InAu2SbBi2 (space group Cm) by r2SCAN (remark: doubtful: it relaxed to a cell whose proportions differ from the given one's by over 8%) → electronic density of states near the Fermi level (within about 0.4 eV) 0.435 states/eV per atom, G_H 5.51 GPa, polycrystalline Young's modulus (Hill) 16.09 GPa, Poisson's ratio ν_H in the Hill approximation 0.461, polycrystalline longitudinal sound velocity 2.661 km s⁻¹, aggregate shear-wave velocity V_S 0.718 km s⁻¹
UScS3 (space group Cmcm), As incorporated on the S sublattice (AsS) (site 1 of 2), 16.7% As doping by HSE12 → total spin magnetic moment of the cell 4.878 μ_B, largest single-site spin moment (m_max) 2.337 μ_B